{"formula": "PtCoGe", "sg": "P3m1", "case": "(11-20) surface, 6.1 Å film", "xc": "PBEsol", "net spin moment [Bohr magnetons per atom]": 0.48}
{"formula": "GdB2", "case": "film with its surfaces parallel to the (11-20) planes, t ≈ 8 Å, outermost Gd atoms replaced with Y", "xc": "HISS", "net spin moment [Bohr magnetons per atom]": 1.45}